Simulation summary

According to r2SCAN+rVV10, a Fm-3m Ag(111)/F-43m GaP(110) stack, fit 3 has a minimum distance across the interface d<sub>min</sub> of 2.44 Å and a dipole-induced potential shift at the interface of -0.380 eV.
At the r2SCAN+rVV10 level, an Im-3m Fe(100)/P6<sub>3</sub>mc BeO(11-20) stack shows a minimum distance across the interface d<sub>min</sub> of 2.11 Å and a dipole-induced potential shift at the interface of 0.365 eV.